Formula	Symmetry	Method	Result
orthorhombic AlGaN2	Pmc21, orthorhombic	DFT (r2SCAN)	shear modulus (Hill average) 121.3 GPa; Young's modulus (Hill average) 303.9 GPa; Poisson's ratio (Hill average) 0.252; Vickers hardness (empirical estimate) 18.32 GPa; longitudinal speed of sound in a polycrystal 8.784 km/s
trigonal Zn3Ga3Si2TaO14	P321, trigonal	hybrid DFT (HSE06)	calculated band gap 4.52 eV